Computed values

DFT-HSE06 predicts that Mn on Ga's site in wurtzite GaN (P63mc) (charge +1, spin 3/2, about Cs symmetry, nucleus: Ga with 4 N at 1.93 to 1.95 Å, 3.23 Å from the atom with the most spin, mean of 2 alike) has a nuclear quadrupole coupling constant (NQCC) of gallium-69 of 7.25 MHz, a quadrupolar asymmetry parameter η$_Q$ of 0.68, a site spin magnetisation (Voronoi-cell integration) of 0.013 electrons, a l = 0 projected spin population in the atom's PAW sphere of 0.004 electrons, a p contribution to the site's PAW-sphere spin magnetisation of 0.007 electrons and an atomic d spin population ρ$_d$ (PAW sphere) of 0.003 electrons.
DD-PBE0 on HSE06 geometries gives a Tc-for-Ga substitution in β-gallia (charge +2, spin 1, on the Ga site with 6 O at a mean 2.00 Å, about C1 symmetry, nucleus: Ga with 4 O at 1.81 to 1.91 Å, 3.41 Å from the atom with the most spin) a nuclear quadrupole coupling constant (NQCC) of gallium-69 of 31.9 MHz and a site spin magnetisation (Voronoi-cell integration) of 0.005 electrons.